Task: estimate the r2SCAN meta-GGA result for the manganese osmium oxide MnOs2O8 in P-1.
Answer: asymptotic Curie temperature -226 K

Q: What does r2SCAN meta-GGA give for the magnesium cobalt silicide Mg3Co4Si4 in I-43m?
A: The avg. Bader charge (Mg) is 1.62 e, the avg. Bader charge (Co) is -1.13 e and the avg. Bader charge (Si) is -0.09 e.

Q: What does r2SCAN+rVV10 give for Ba10N5ICl4 in R-3m?
A: The density of states effective mass for electrons is 1.4 mₑ, the CB effective density of states at room temperature is 4.1e+19 per cm³, the energy offset of the second conduction band from the first is 0.04 eV, the effective mass of a hole (m*_h) is 2.5 mₑ, the m_dh* is 5.2 mₑ and the 300 K effective density of valence-band states N_V is 3e+20 per cm³.

Q: What does HSE06 hybrid DFT give for Rb2SeOF4 in Cmcm?
A: The theoretical minimum direct band gap is 6.87 eV and the theoretical energy gap including spin-orbit interaction is 6.78 eV.

Task: estimate the r2SCAN+rVV10 result for IrAt3 in C2/m.
Answer: atomic volume 35.5 Å³ per atom

Task: estimate the r2SCAN+rVV10 result for Rb2ZrCl4F2 in C2/m.
Answer: atomic volume 24.6 Å³ per atom

Q: What does r2SCAN meta-GGA give for YAgAu2Al2 in P-3m1?
A: The ħω_p (intraband, unscreened) is 5.77 eV, the lowest bare plasma energy over all polarisations is 4.72 eV, the lowest plasmon frequency is 12.66 eV, the negative of the ratio of the real to the imaginary part of the permittivity at 633 nm is 0.77, the fraction of incident sunlight absorbed by an opaque specimen is 33 % and the daylight transmittance of a 10 nm film is 37 %.

Q: What does r2SCAN+rVV10 give for C4H3KN2O2S in P2/c?
A: The nearest-neighbour N–H distance is 1.03 angstrom, the nearest-neighbour C–H distance is 1.08 angstrom, the nearest-neighbour C–O distance is 1.26 angstrom, the nearest-neighbour C–N distance is 1.35 angstrom, the nearest-neighbour C–S distance is 1.68 angstrom and the nearest-neighbour K–O distance is 2.72 angstrom.

Task: estimate the r2SCAN meta-GGA result for TaNbVW intermetallic in F-43m.
Answer: theoretical VBM–CBM gap 0.00 eV

Task: estimate the r2SCAN with spin–orbit coupling result for Ba2Sb2Se5 in P2_1.
Answer: valence-band spin splitting 33 meV, valence-band spin-splitting coefficient α 0.29 eV Å and spin-orbit-induced spin splitting in the conduction band 1 meV

Task: estimate the r2SCAN+rVV10 result for the potassium actinium telluride KAcTe4 in P4/nbm.
Answer: energy above the hull (EAH) 10 meV/atom, cohesive energy E_c 3.66 eV atom⁻¹, ρ 5.79 g/cm3 and spin-orbit-corrected formation energy per atom -1.185 eV atom⁻¹

Q: What does r2SCAN+U give for the lead manganese vanadium oxide Pb3Mn5V2O16 in P-3m1?
A: The bulk modulus B is 125 GPa.

Q: What does r2SCAN+rVV10 give for Zr2TiTe4 in C2/m?
A: The atomic volume is 26.4 Å³ per atom.

Task: estimate the r2SCAN meta-GGA result for GdYAgIn intermetallic in F-43m.
Answer: net spin moment 0.00 μB/atom

Task: estimate the r2SCAN+rVV10 result for IrPtBi6 in C2/m.
Answer: ρ × λ (worst axis) 33.3 ×10⁻¹⁶ Ω m²

Q: What does r2SCAN+rVV10 give for Sc2TeSe2 in Immm?
A: The bulk modulus B is 49 GPa.

Task: estimate the r2SCAN meta-GGA result for caesium zirconate (Cs2ZrO3) in Cmcm.
Answer: hydrostatic pressure coefficient of the energy gap 18.4 meV/GPa, theoretical change in band gap per unit volumetric strain -0.83 eV, theoretical dE_g^dir/d ln V -0.83 eV and K 45.4 GPa

Task: estimate the r2SCAN+U+rVV10 result for LiFe2I2Br6 in P-1.
Answer: mean-field transition temperature T_MF 311 K, asymptotic Curie temperature 276 K, bandwidth of the spin-wave dispersion 72 meV and fastest spin-wave speed 1.8 km/s

Task: estimate the r2SCAN meta-GGA result for disodium disulfate (Na2S2O7) in P-1.
Answer: mean Na Bader volume 8.7 Å3, mean S Bader volume 3.7 Å3 and mean O Bader volume 16.3 Å3

Q: What does HSE06 hybrid DFT give for the potassium titanium sulfide K4TiS4 in P4_2/nmc?
A: The theoretical VBM–CBM gap is 3.74 eV.

Task: estimate the r2SCAN shifted to the HSE06 gap with spin–orbit coupling result for Y2Te3 in C2/c.
Answer: theoretical E_onset − E_g 0.90 eV, absorption threshold for vertical transitions at α = 10 μm⁻¹ 2.12 eV, α at 589 nm (direct transitions only) 9.0 per μm and limiting efficiency of a 0.5-micrometre-thick solar cell based on the direct absorption spectrum 11.4 %

Q: What does r2SCAN meta-GGA give for Ti3GeN in Cmcm?
A: The principal component of the electric field gradient at the germanium site is 6.48 ×10²¹ V/m², the η of the EFG at Ge is 0.58, the Ge NQCC (absolute value) is 30.7 MHz, the position of the highest-frequency peak in the germanium NQR spectrum is 4.97 MHz, the principal component of the electric field gradient at the nitrogen site is 0.82 ×10²¹ V/m² and the η of the EFG at N is 0.78.

Q: What does r2SCAN meta-GGA give for L12 triiron aluminide?
A: The Fe 3d contribution to N(E_F) in states per eV per Fe atom is 0.37 and the Al 3p contribution to N(E_F) in states per eV per Al atom is 0.28.

Q: What does r2SCAN meta-GGA give for EuMg2 intermetallic in P6_3/mmc?
A: The g(E_F) is 0.69 per eV per atom.